DFT results

Crystal	Symmetry	System	Method	Result
FeOBr	Pmmn	double counting: following, kelvin: 600	r2SCAN+DMFT at 600 K, paramagnetic	paramagnet's gap by DMFT 3.3 eV; paramagnet's largest lasting local moment along one axis by DMFT 4.70 μB; largest instantaneous local moment along one axis by DMFT 4.73 μB
ScCoPdIn	P4/nmm, #129	j: 0.44, double counting: fixed, bands: pbesol, kelvin: 300	PBEsol+DMFT at 300 K with J = 0.44 eV and a fixed double counting, paramagnetic	paramagnet's gap by DMFT 0.0 eV; mass enhancement by DMFT 1.57; electronic heat capacity coefficient γ by DMFT, per formula unit 16.7 mJ/(mol K²); paramagnet's largest lasting local moment along one axis by DMFT 0.28 μB; largest instantaneous local moment along one axis by DMFT 1.37 μB
LuSc2V3Ge3	Immm, #71	double counting: fixed, bands: pbesol, kelvin: 600	PBEsol+DMFT at 600 K with a fixed double counting, paramagnetic	paramagnet's gap by DMFT 0.0 eV; mass enhancement by DMFT 1.50; electronic heat capacity coefficient γ by DMFT, per formula unit 45.7 mJ/(mol K²); paramagnet's largest lasting local moment along one axis by DMFT 1.18 μB; largest instantaneous local moment along one axis by DMFT 2.21 μB
Ti3Mn2Si3	P63/mcm, #193	double counting: fixed, bands: pbesol, kelvin: 600	PBEsol+DMFT at 600 K with a fixed double counting, paramagnetic	paramagnet's gap by DMFT 0.0 eV; mass enhancement by DMFT 2.27; electronic heat capacity coefficient γ by DMFT, per formula unit 61.6 mJ/(mol K²); lasting local moment by DMFT 1.30 μB; instantaneous local moment by DMFT 2.29 μB
HfFe4Al8	I4/mmm, #139	double counting: fixed, bands: r2scan, kelvin: 600	r2SCAN+DMFT at 600 K with a fixed double counting, paramagnetic	paramagnet's gap by DMFT 0.0 eV; paramagnet's largest lasting local moment along one axis by DMFT 0.84 μB; largest instantaneous local moment along one axis by DMFT 1.82 μB
Ni2BeSi	P21, #4	double counting: fixed, bands: pbesol, kelvin: 600	PBEsol+DMFT at 600 K with a fixed double counting, paramagnetic	paramagnet's gap by DMFT 0.0 eV; mass enhancement by DMFT 1.18; electronic heat capacity coefficient γ by DMFT, per formula unit 3.1 mJ/(mol K²); paramagnet's largest lasting local moment along one axis by DMFT 0.03 μB; largest instantaneous local moment along one axis by DMFT 0.95 μB
Fe2PdSb6	Pnnm, #58	double counting: fixed, kelvin: 600	PBEsol+DMFT at 600 K with a fixed double counting, paramagnetic	paramagnet's gap by DMFT 0.0 eV; mass enhancement by DMFT 2.30; electronic heat capacity coefficient γ by DMFT, per formula unit 35.4 mJ/(mol K²); paramagnet's largest lasting local moment along one axis by DMFT 0.72 μB; largest instantaneous local moment along one axis by DMFT 1.77 μB
BaFeZnAs2	P4/nmm	double counting: fixed, bands: r2scan, kelvin: 600	r2SCAN+DMFT at 600 K with a fixed double counting, paramagnetic	paramagnet's gap by DMFT 0.0 eV; paramagnet's largest lasting local moment along one axis by DMFT 0.78 μB; largest instantaneous local moment along one axis by DMFT 2.00 μB
Sc3NbFe6Al2	Cm, #8	double counting: fixed, bands: pbesol, kelvin: 600	PBEsol+DMFT at 600 K with a fixed double counting, paramagnetic	paramagnet's gap by DMFT 0.0 eV; mass enhancement by DMFT 2.20; electronic heat capacity coefficient γ by DMFT, per formula unit 134.8 mJ/(mol K²); paramagnet's largest lasting local moment along one axis by DMFT 0.90 μB; largest instantaneous local moment along one axis by DMFT 1.95 μB
V3GaC2	P63/mmc	-	PBEsol+DMFT at 600 K with a fixed double counting, paramagnetic	paramagnet's gap by DMFT 0.0 eV; mass enhancement by DMFT 1.22; electronic heat capacity coefficient γ by DMFT, per formula unit 9.8 mJ/(mol K²); largest instantaneous local moment along one axis by DMFT 1.78 μB; paramagnet's largest lasting local moment along one axis by DMFT 0.16 μB
Ti4Mn2O	Fd-3m, #227	double counting: fixed, bands: pbesol, kelvin: 600	PBEsol+DMFT at 600 K with a fixed double counting, paramagnetic	paramagnet's gap by DMFT 0.0 eV; mass enhancement by DMFT 1.34; electronic heat capacity coefficient γ by DMFT, per formula unit 15.2 mJ/(mol K²); lasting local moment by DMFT 0.48 μB; instantaneous local moment by DMFT 2.18 μB
Sr2FeCo2NiP4	P-4m2	double counting: fixed, bands: r2scan, kelvin: 600	r2SCAN+DMFT at 600 K with a fixed double counting, paramagnetic	paramagnet's gap by DMFT 0.0 eV
Ni3PtSi4	P21/m, #11	-	r2SCAN+DMFT at 600 K with a fixed double counting, paramagnetic	paramagnet's gap by DMFT 0.0 eV; mass enhancement by DMFT 1.09; electronic heat capacity coefficient γ by DMFT, per formula unit 4.9 mJ/(mol K²); largest instantaneous local moment along one axis by DMFT 0.95 μB; paramagnet's largest lasting local moment along one axis by DMFT 0.04 μB
CaFe4Al6Si2	Immm, #71	double counting: fixed, bands: pbesol, kelvin: 600	PBEsol+DMFT at 600 K with a fixed double counting, paramagnetic	paramagnet's gap by DMFT 0.0 eV; mass enhancement by DMFT 2.46; electronic heat capacity coefficient γ by DMFT, per formula unit 114.8 mJ/(mol K²); paramagnet's largest lasting local moment along one axis by DMFT 0.92 μB; largest instantaneous local moment along one axis by DMFT 1.88 μB
CaCoN	P42/mmc, #131	double counting: fixed, bands: r2scan, kelvin: 600	r2SCAN+DMFT at 600 K with a fixed double counting, paramagnetic	paramagnet's gap by DMFT 0.0 eV; paramagnet's largest lasting local moment along one axis by DMFT 0.83 μB; largest instantaneous local moment along one axis by DMFT 1.57 μB
LaMn2Si2	I4/mmm, #139	double counting: fixed, bands: pbesol, kelvin: 600	PBEsol+DMFT at 600 K with a fixed double counting, paramagnetic	paramagnet's gap by DMFT 0.0 eV; lasting local moment by DMFT 3.05 μB; instantaneous local moment by DMFT 3.33 μB